DFT results

r²SCAN gives a random solid solution of Ti1.5Ta1.5AlC2 (P6_3/mmc, No. 194) a V/N of 12.9 A^3/atom.

HSE predicts that a random solid solution of CdxSr1−xCN2 (x = 0.233) (R-3m, No. 166) has a computed band gap with SOC of 4.16 eV.

r²SCAN+rVV10 gives C9H4ClErN2O8 (P-1) a nearest-neighbour bond length d(Er–O) of 2.17 Å.

HSE gives a (001) slab of C9H11Cd2NO13 (P-1, No. 2) (H termination above 2 H (out of H2O), a half layer of H, O (out of H2O), O, HO and Cd, from the bulk band edges) an E_vac − E_CBM of 3.13 eV.

r²SCAN gives a neutral O vacancy in Ge2SiO6 (C2/c) (site 8f at 0.25 0.05 0.71, O-rich) an unrelaxed formation energy E_f of 4.37 eV and a net moment change of 0.0 μ_B.

r²SCAN with HSE06 band edges predicts that a calcium interstitial (Ca_i) in Ca7 Ge3 H3 Li1 (Pnma, No. 62) (remark: further charges may be stable) has a (+1/+2) double donor level above the valence band of 1.19 eV, a (+1/+2) double donor level below the conduction band of 0.05 eV, a (0/+1) donor level above the valence band of 1.23 eV and a (0/+1) donor level below the conduction band of 0.01 eV.

r²SCAN predicts that aluminum substituting for hafnium next to yttrium substituting for hafnium (Al_Hf–Y_Hf) in HfZrO4 (hafnium zirconate) (Pc, No. 7) (ordered mixed crystal) has an association energy (energy released on pairing) for Al_Hf^{-1} + Y_Hf^{-1} → (Al_Hf-Y_Hf)^{-2} of -0.01 eV.

r²SCAN with HSE06 band edges predicts that a magnesium antisite on the cadmium site (Mg_Cd) in Cd1 Mg2 O3 (P-3m1, No. 164) (defect formation energy minimized over growth conditions) has a ΔH_f (E_F = E_VBM + E_g/2) of 0.09 eV.

r²SCAN with HSE06 band edges predicts that nitrogen substituting for oxygen (N_O) in B1 Ge1 Li1 O4 (I-4, No. 82) (defect formation energy minimized over growth conditions) has a ΔH_f (E_F = E_VBM + E_g/2) of 2.92 eV.

HSE gives arsenic substituting for nitrogen next to lithium substituting for gallium (As_N–Li_Ga) in wurtzite gallium mononitride (P6_3mc, No. 186) (remark: As_N–Li_Ga(+4) can rearrange into a lower defect; As_N–Li_Ga(+4) may not be converged; As_N–Li_Ga can rearrange into a lower defect; a lower state of As_N–Li_Ga(+4) may be missing) an association energy (energy released on pairing) for Fermi energy at the valence band edge of 4.20 eV.

HSE gives beryllium substituting for gallium next to interstitial hydrogen (Be_Ga–H_i) in zincblende gallium monoarsenide (F-43m, No. 216) (remark: at or just beyond a band edge in HSE06) a (-2/0) transition level above the valence band of 1.42 eV and a (-2/0) transition level below the conduction band of -0.07 eV.

r²SCAN with HSE06 band edges predicts that a lanthanum antisite on the palladium site (La_Pd) in La1 O6 Pd1 Sb1 (P312, No. 149) (in equilibrium with the host's decomposition products) (remark: further charges may be stable) has a ΔH_f (E_F = E_VBM + E_g/2) of 2.38 eV.

r²SCAN+rVV10 with HSE06 band edges gives a germanium vacancy (V_Ge) in GeSe2 (germanium(IV) selenide) (Fdd2, No. 43) (lattice site 8a (0 0 0), growth environment most favourable for its incorporation) (remark: further charges may be stable; From another starting structure this defect rearranged the whole cell, so a lower form exists, its energies are upper limits, and its levels may be wrong) a ΔH_f (E_F = E_VBM + E_g/2) of 1.37 eV.

r²SCAN with HSE06 band edges gives a carbon vacancy (V_C) in Al2 C1 S1 (I-42d, No. 122) (remark: further charges may be stable) a number of singly occupied orbitals in the +2 charge state of 0.00, a number of singly occupied orbitals in the +1 charge state of 1 and a number of singly occupied orbitals in the 0 charge state of 0.00.

r²SCAN+rVV10 gives a (130) slab of Au1 Ba1 Se2 Te1 Y1 (Cmcm, No. 63) (Au termination above Ba) a surface energy γ of 0.51 J/m².

r²SCAN+rVV10 predicts that a neutral N vacancy in C17H15CdNO6 (C2/c) (N-rich) has an energy of formation of 2.31 eV.